Simulation summary

Calculations on Tc-substituted 2H-MoTe2 (P63/mmc, 4.17% of Mo replaced, N_Tc = 5.4×10²⁰ cm⁻³) (bulk, supercell with neutral dopants, fixed undoped r2SCAN+rVV10 lattice, Wyckoff site symmetry mm2, spin-orbit coupling omitted) with LAK on r2SCAN+rVV10 geometries (remark: not checked against measurements; another form is close in energy, and other methods may prefer it) yield a share of the conduction band edge on Tc of 6.5 % and a spin splitting of the conduction band edge (minority minus majority) of 0.030 eV.